Computed values

1. NbCoAl intermetallic [Pnma], (010) face, t_film = 5.8 Å: DFT (PBEsol) density of states within about 0.2 eV of the Fermi energy 0.808 states/eV per atom
2. ordered LaP0.2As0.8 [Immm], (100) face, t_film = 6.5 Å: hybrid DFT (HSE06) density of states within about 0.2 eV of the Fermi energy 0.357 states/eV per atom
3. TaSnS4 [C2/m], sheet, 2 layers: rev-vdW-DF2 density of states within about 0.2 eV of the Fermi energy 0.399 states/eV per atom
4. scandium sulfide Sc4S [R-3m], (10-11) face, t_film = 11.7 Å: r²SCAN-L density of states within about 0.2 eV of the Fermi energy 1.196 states/eV per atom
5. zirconium gallium nitride Zr2GaN [R3m], (11-20) face, t_film = 9.7 Å: DFT (r2SCAN) density of states within about 0.2 eV of the Fermi energy 0.579 states/eV per atom
6. ScGeSe3 [Cmc21]: DFT (r2SCAN) density of states within about 0.2 eV of the Fermi energy 0.233 states/eV per atom
7. TiGa [I41/amd], (001) surface, 19.2 Å film: DFT (LDA) density of states within about 0.2 eV of the Fermi energy 0.735 states/eV per atom
8. strontium arsenide SrAs [P-6m2], (11-20) face, t_film = 7.2 Å: r²SCAN+SOC (remark: doubtful) density of states within about 0.2 eV of the Fermi energy 0.444 states/eV per atom